DFT results

Ta-site Ti (site 3 of 3) in ordered Ta0.75Nb0.25C (R-3m) (doped with 5.56% titanium) was studied in r2SCAN, where its lattice parameter along the a axis equals 3.154 Å, its c lattice constant equals 61.86 Å, its avg. dopant–NN distance (6 neighbors) equals 2.212 Å and its atomic volume change ΔΩ/Ω_0 equals -0.314 %.
MgIn12Sn3 (P4/mmm) was studied in r2SCAN, where its lattice parameter along the a axis equals 4.498 Å and its c lattice constant equals 20.57 Å.
Within HSE06, Se-site S (4-fold site) in BaSe3 (Cmcm) (doped with 8.33% sulfur) is found to have a lattice parameter along the a axis of 8.474 Å, a b of 10.87 Å, a c lattice constant of 5.969 Å, an avg. dopant–NN distance (2 neighbors) of 2.225 Å and an atomic volume change ΔΩ/Ω_0 of -0.332 %.
Y3Zn2Ga4 (C2/m) was studied in r2SCAN, where its lattice parameter along the a axis equals 10.62 Å, its b equals 4.311 Å and its c lattice constant equals 8.359 Å.